{"compound": "fluorinated β-Ga2O3(010) with 11.6×10¹⁴ F/cm²", "system": "ligand transfer F* + B(OCH3)3 → OCH3* + BF(OCH3)2, which hands OCH3 to a top Ga atom (originally bonded to 3 F and 2 O), 1.37 nm² supercell", "method": "HSE06-D3(BJ)//r²SCAN+rVV10", "remark": "r2SCAN+rVV10 missed its lab check on barriers; a higher saddle may lie on the way; a lower path may exist; the saddle may be that of another motion; the surface is metastable, as it has a lower form", "ΔE‡ relative to the adsorbed state [eV]": 1.53, "TS energy relative to separated reactants [eV]": -0.31, "reverse barrier from the adsorbed products [eV]": 0.07, "effective barrier including desorption, defined as the largest rise from any state to a later state [eV]": 1.65}
{"compound": "α-cristobalite SiO2(101) with a surface NH2 density of 4.9 nm⁻²", "system": "etch step (*O)Si(OH)3 + H2O(g) → *OH + Si(OH)4(g) (H2O breaking the last Si-O back bond; once the site has reacted with 2 H2O), cell area 1.63 nm²", "method": "HSE06-D3(BJ)//r²SCAN+rVV10 with a ωB97M-V cluster correction", "remark": "r2SCAN+rVV10 missed its lab check on barriers; a lower path may exist; the surface is metastable, as it has a lower form", "intrinsic activation barrier (referenced to the adsorbed reactants) [eV]": 1.79, "barrier height relative to the separated reactants [eV]": 1.15, "reverse barrier from the adsorbed products [eV]": 1.76}
{"compound": "Na2Si2O5 with an amorphous structure", "system": "reaction Na-O + H2 → Na-H + H-O of one molecule with one Na-O bond, at the bond giving the lowest saddle point located", "method": "PBE0-D3(BJ) on r²SCAN+rVV10 geometries", "remark": "barely checked against measurements; a learned potential made the glass; probably about 0.2 eV too low, to judge by coupled cluster on molecules; the search is unsure in glasses with a metal; the attacked bond doesn't fully break", "E_a (from the molecule's lowest state next to the bond) [eV]": 1.00}
{"compound": "β-Si3N4(0001) at a coverage of 6.0 F nm⁻² plus 6.0 NH nm⁻²", "system": "etch step (*N)SiF3 + Cl(g) → *N• + SiClF3(g) (Cl• breaking the last Si-N back bond, from the Si side; once the site has reacted with 2 HF), 1.50 nm² supercell", "method": "RPBE//r²SCAN+rVV10", "remark": "r2SCAN+rVV10 missed its lab check on barriers; semilocal DFT tends to lower or remove radicals' barriers", "ΔE‡ relative to the adsorbed state [eV]": 0.35, "reverse barrier from the adsorbed products [eV]": 0.77}
{"compound": "bare C-type (bixbyite) Y2O3(111)", "system": "etch step (*Cl)2(*O)2(*OH)3YCl → the surface without it + YCl3(g) (YCl3 leaving; once the site has reacted with 3 HCl), cell area 1.94 nm²", "method": "rev-vdW-DF2//r²SCAN+rVV10", "remark": "not checked against measurements; it's only for a move to another site; the saddle may be that of another motion", "E_a [eV]": 2.05, "reverse barrier from the adsorbed products [eV]": 0.62, "overall reaction barrier, taken as the greatest climb from any state to a later one on the energy profile including desorption [eV]": 5.06}
{"compound": "LaF3(0001)", "system": "ligand transfer F* + SiBr(CH3)3 → Br* + SiF(CH3)3, which hands Br to a top La atom (originally bonded to 9 F), 1.33 nm² cell", "method": "RPBE//r²SCAN+rVV10", "remark": "r2SCAN+rVV10 missed its lab check on barriers", "ΔE‡ relative to the adsorbed state [eV]": 1.18, "TS energy relative to separated reactants [eV]": 1.52, "reverse barrier from the adsorbed products [eV]": 0.52}
{"compound": "(10-10) surface of fluorinated wurtzite-type ZnO, 11.9 F atoms/nm²", "system": "ligand transfer F* + CH3COOH → CH3COO* + HF, which hands CH3COO to a top Zn atom (originally bonded to 4 F and 1 O), 1.34 nm² supercell", "method": "r²SCAN+rVV10", "remark": "this method missed its lab check on barriers; a lower path may exist; the surface is metastable, as it has a lower form", "ΔE‡ relative to the adsorbed state [eV]": 0.58, "TS energy relative to separated reactants [eV]": -0.78, "reverse barrier from the adsorbed products [eV]": 0.12, "effective barrier including desorption, defined as the largest rise from any state to a later state [eV]": 1.04}
{"compound": "diamond(111), with one H on each top C atom", "system": "etch step (*C)3CH + HF(g) → (*C)2CHF + *CH (HF breaking the C-C back bond), 0.88 nm² cell", "method": "HSE06-D3(BJ)//r²SCAN+rVV10", "remark": "r2SCAN+rVV10 missed its lab check on barriers", "intrinsic activation barrier (referenced to the adsorbed reactants) [eV]": 5.69, "barrier height relative to the separated reactants [eV]": 5.59, "reverse barrier [eV]": 0.52}
{"compound": "H-covered Ge(111)", "system": "reaction GeH3SiH3(g) + H* → GeH3* + SiH4(g) (exchange with a surface group; the molecule's Ge atom gives one of its own H atoms to the leaving group, and takes the surface's) at a surface Ge atom, 1.25 nm² cell", "method": "rev-vdW-DF2//r²SCAN+rVV10", "remark": "not checked against measurements", "transition-state energy relative to the adsorbed state [eV]": 1.35, "transition state energy with respect to the isolated reactants [eV]": 1.14, "reverse barrier from the adsorbed products [eV]": 1.72, "energetic span of the reaction path, desorption included (largest rise from any state to a later one) [eV]": 1.35}
{"compound": "β-ZrF4(100) with one extra ZrF4 unit", "system": "ligand transfer F* + Si(CH3)3(NMe2) → NMe2* + SiF(CH3)3, which hands NMe2 to the added Zr atom (originally bonded to 6 F), 1.54 nm² supercell", "method": "RPBE//r²SCAN+rVV10", "remark": "r2SCAN+rVV10 missed its lab check on barriers; a lower path may exist", "ΔE‡ relative to the adsorbed state [eV]": 1.12, "TS energy relative to separated reactants [eV]": 0.96, "reverse barrier from the adsorbed products [eV]": 1.04, "effective barrier including desorption, defined as the largest rise from any state to a later state [eV]": 1.12}
{"compound": "iodine-passivated Si(100)-2×1 surface with one iodine atom on each dimer atom", "system": "etch step F2(g) → F (on a further I) + F (on a further I), with none of the surface's bonds parted, and I-I formed (the first reaction of F2 near the Si-Si dimer bond of (*Si)2(*SiI)SiI), cell area 1.18 nm²", "method": "r²SCAN+rVV10", "remark": "this method missed its lab check on barriers; another bond may react more easily; includes the strain of a crowded layer; no saddle was found", "kinetic barrier from the starting point of the reaction pathway [eV]": 0.00}
{"compound": "bare TiO2-terminated tetragonal SrTiO3(001)", "system": "etch step *OH + *OH → *O + H2O(g) (H2O forming from OH and a neighbouring OH; once the site has reacted with 2 HCl), 1.21 nm² supercell", "method": "HSE06-D3(BJ)//r²SCAN+rVV10", "remark": "not checked against measurements; the initial surface may have a lower form", "E_a [eV]": 0.90, "reverse barrier from the adsorbed products [eV]": 0.14}
{"compound": "hydroxylated α-Al2O3(0001), with 15.3 bridging OH per nm²", "system": "reaction O-H* + SiH3Me → O-SiH2Me* + H2 (first ligand exchange), 1.37 nm² cell", "method": "rev-vdW-DF2//r²SCAN+rVV10", "remark": "r2SCAN+rVV10 missed its lab check on barriers; a higher saddle may lie on the way", "activation barrier, largest rise from a minimum to a saddle [eV]": 1.25, "E_TS relative to the separated reactants [eV]": 0.90, "reverse activation energy (largest rise from a minimum to a saddle point) [eV]": 1.74, "overall barrier for reaction and desorption, taken as the largest uphill energy difference from any earlier to any later state [eV]": 1.25}
{"compound": "otherwise H-terminated Ge(001)-(2×1)", "system": "reaction CH3* + H* → CH4(g) (recombinative desorption) at neighbouring atoms of two dimers in one row (Ge-CH3 and Sn-H), 2.56 nm² supercell", "method": "HSE06-D3(BJ)//r²SCAN+rVV10", "remark": "r2SCAN+rVV10 missed its lab check on barriers", "E_a [eV]": 2.36, "reverse barrier from the adsorbed products [eV]": 1.65}
{"compound": "bare Ni(100)", "system": "etch step ClF3(g) → Cl (on 4 Ni) + 3 F (each on 2 Ni) (ClF3 breaking its Cl-F bond), 0.96 nm² cell", "method": "r²SCAN+rVV10", "remark": "not checked against measurements; no saddle was found", "activation energy referenced to the starting configuration of the path [eV]": 0.00}
{"compound": "hydroxylated monoclinic HfO2(001), with 7.6 bridging OH per nm²", "system": "reaction O-H* + O-Mg(C5H5)* → (O)2Mg* + CpH (later ligand exchange; following O-H* + MgCp2 → O-Mg(C5H5)* + CpH; the grafted Mg is bonded to two O and one OH of the surface), 1.06 nm² cell", "method": "rev-vdW-DF2//r²SCAN+rVV10", "remark": "r2SCAN+rVV10 missed its lab check on barriers", "E_a [eV]": 1.21, "reverse barrier from the adsorbed products [eV]": 0.20}
{"compound": "amorphous Hf2Si2O5N2", "system": "reaction Hf-O + NH3 → Hf-NH2 + H-O of one molecule with one Hf-O bond, at the bond with the lowest transition state found", "method": "r²SCAN+rVV10", "remark": "barely checked against measurements; a learned potential made the glass; probably about 0.2 eV too low, to judge by coupled cluster on molecules; the search is unsure in glasses with a metal; includes the molecule's move from another atom, where it may react more easily", "E_a (from the molecule's lowest state next to the bond) [eV]": 0.31}
{"compound": "amorphous Si2N2O with 1.7 × 10¹⁴ NH2/cm², 3.4 × 10¹⁴ OH/cm² and 3.4 × 10¹⁴ NH/cm²", "system": "etch step (*N)(*O)2SiF + HF(g) + H2O(g) → (*N)(*O)SiF2 + *OH + H2O(g) (HF breaking the Si-O back bond, with H2O as the proton's relay), reacting Si with initial Si–F 1.59 Å, Si–O 1.62 and 1.62 Å and Si–N 1.70 Å, 1.62 Å bond cleaved, 1.18 nm² supercell", "method": "rev-vdW-DF2//r²SCAN+rVV10", "remark": "r2SCAN+rVV10 missed its lab check on barriers; a higher saddle may lie on the way; a lower path may exist; its edge-sharing tetrahedra may be unusually reactive; one patch of a glass that a learned potential made; one site of one small amorphous model; the surface is metastable, as it has a lower form", "intrinsic activation barrier (referenced to the adsorbed reactants) [eV]": 2.09, "barrier height relative to the separated reactants [eV]": 0.61, "reverse barrier from the adsorbed products [eV]": 1.25}
{"compound": "otherwise H-terminated Ge(001)-(2×1)", "system": "reaction Si2H6(g) → SiH3* + SiH3* (dissociative adsorption; SiH3 goes to the Ge atom and SiH3 to the Ga atom) at the two atoms of one dimer (bare Ge and bare Ga), 2.56 nm² supercell", "method": "r²SCAN+rVV10", "remark": "this method missed its lab check on barriers", "transition-state energy relative to the adsorbed state [eV]": 0.61, "transition state energy with respect to the isolated reactants [eV]": 0.17, "reverse barrier [eV]": 1.31, "E_a,overall (largest energy increase from any state to a later one) [eV]": 0.61}
{"compound": "ZnSnO3 with an amorphous structure", "system": "reaction Sn-O + NH3 → Sn-NH2 + H-O of one molecule with one Sn-O bond, one representative bond of length 2.03 Å between the attacked Sn (bound to 6 O) and the departing O (bound to 1 Zn and 2 Sn, at 106° and 128° to the bond)", "method": "r²SCAN on r²SCAN+rVV10 geometries", "remark": "barely checked against measurements; a learned potential made the glass; other bonds change too; probably about 0.2 eV too low, to judge by coupled cluster on molecules; the search is unsure in glasses with a metal; includes the molecule's move from another atom, where it may react more easily; a higher saddle may lie on the way", "E_a (from the molecule's lowest state next to the bond) [eV]": 1.28}
{"compound": "HfAl2O5 with an amorphous structure", "system": "reaction Hf-O + NH3 → Hf-NH2 + H-O of one molecule with one Hf-O bond, for one 3.89 Å bond chosen for a low-energy transition state, attacked Hf bonded to 6 O, leaving O bonded to 1 Al and 2 Hf at 64°, 67° and 134° to that bond", "method": "r²SCAN+rVV10", "remark": "barely checked against measurements; a learned potential made the glass; other bonds change too; probably about 0.2 eV too low, to judge by coupled cluster on molecules; the search is unsure in glasses with a metal; the attacked bond doesn't fully break; a higher saddle may lie on the way", "E_a (from the molecule's lowest state next to the bond) [eV]": 0.47}
{"compound": "pristine MgO(100) surface", "system": "ligand transfer O* + COF2 → O-COF* + F*, which hands F to a top Mg atom (originally bonded to 5 O), 1.41 nm² supercell", "method": "RPBE//r²SCAN+rVV10", "remark": "not checked against measurements; a lower path may exist; the saddle may be that of another motion", "ΔE‡ relative to the adsorbed state [eV]": 0.27, "TS energy relative to separated reactants [eV]": -0.21, "reverse barrier [eV]": 0.03}
{"compound": "Ta(110) clean surface", "system": "reaction Br* + H* → HBr (ligand's removal by adsorbed hydrogen; following HBr → Br* + H*), 1.23 nm² supercell", "method": "r²SCAN+rVV10", "remark": "not checked against measurements; no saddle was found", "E_a [eV]": 4.16}
{"compound": "amorphous MgSiO3", "system": "reaction Si-O + HBr → Si-Br + H-O of one molecule with one Si-O bond, at the bond with the lowest transition state found", "method": "PBE0-D3(BJ) on r²SCAN+rVV10 geometries", "remark": "barely checked against measurements; a learned potential made the glass; probably about 0.2 eV too low, to judge by coupled cluster on molecules; the search is unsure in glasses with a metal; the molecule may have easier ways to react; a higher saddle may lie on the way; includes the molecule's move from another atom, where it may react more easily", "E_a (from the molecule's lowest state next to the bond) [eV]": 0.04}